a free-standing (011) film of 12 cation layers cut from polar orthorhombic (Pca21) Hf0.5Zr0.5O2, polar axis c, Hf and Zr in alternate planes, bare
functional: one-shot HSE06 on r2SCAN+rVV10 orbitals and geometries
remark: this method missed its lab check; it may have no barrier to the lower form; only metastable; the k-mesh can miss a band edge
depth of the bulk valence band maximum below the vacuum level of the positive polar face: 5.75 eV
ionisation potential from the bulk valence band maximum at the negatively polarised face: 8.74 eV

unsupported (011) nanosheet comprising 7 cationic layers of orthorhombic Pbcn-ZrO₂, bare slab, Miller indices for a 5.0 × 5.6 × 5.2 Å cell
functional: one-shot HSE06 on r2SCAN+rVV10 orbitals and geometries
remark: this method missed its lab check; the Pbcn crystal isn't quite a minimum; it may have no barrier to the lower form; only metastable; the k-mesh can miss a band edge
mean bulk-based ionization potential (IP) of the top and bottom surfaces: 7.20 eV

polar o-phase (Pca21) Hf₀.₅Zr₀.₅O₂ (001) film with 6 layers of metal ions and vacuum on both sides, polar axis c, Hf and Zr in alternating planes, 1×2 cell, with 2 OH⁻ on the positive face and 2 H⁺ on the negative face, doped with 2 La for Hf and 1 O vacancy per 53 Å² cell, dopants in the middle layers
functional: one-shot HSE06 on r2SCAN+rVV10 orbitals and geometries
remark: not checked against measurements; sensitive to the arrangement of H; the k-mesh can miss a band edge
ionization potential of the negatively polarized surface: 7.76 eV
E_ea (negatively polarised face): 2.48 eV

unsupported AlN(100) film (NaCl structure, Fm-3m, 8 cation layers), 2×2 surface unit cell, area 32 Å², H₂O adsorbed on both sides, 2 on each
functional: r2SCAN+rVV10
remark: not checked against measurements; it may have no barrier to the lower form; sensitive to the arrangement of H; only metastable; the k-mesh can miss a band edge
ionisation energy I (mean of top and bottom faces): 1.50 eV
mean of the top- and bottom-surface EAs: 0.72 eV
computed E_gap (counting any surface states): 0.77 eV

free-standing brookite TiO₂(210) slab with 4 cation layers, planes indexed using lattice constants 9.2, 5.4, 5.1 Å, after adsorption of 4 HF on each face of the 73 Å² cell
functional: r2SCAN+rVV10
remark: not checked against measurements; sensitive to the arrangement of H; the k-mesh can miss a band edge
ionisation energy I (mean of top and bottom faces): 7.84 eV
mean of the top- and bottom-surface EAs: 4.89 eV
computed E_gap (counting any surface states): 2.95 eV